Calculated properties

Formula  Symmetry  System  Method  Remark  net spin magnetization integrated over the cell [Bohr magnetons]  Maximum spin magnetic moment on a single atom [Bohr magnetons]
delafossite silver aluminate  R-3m  Ni substitutional on Al, Ni doping level: 25%  LDA+U  -  1  1.136
Pb7S2Se2Te3  C2/m  neutral Li interstitial defect, periodic cell with 42 atoms  DFT-LDA  doubtful  0.005  0.001
stannite ZnCu2SiTe4  I-42m  Nb substitutional on Zn, 1-in-4 replacement  DFT (PBEsol)  doubtful: the moment doesn't fit the electron count, so bands are partly filled on this k-mesh  0.740  0.511
V2MgSr3O9  P-3m1  Mo substitutional on vanadium, 1-in-6 replacement  MS0  -  1  0.426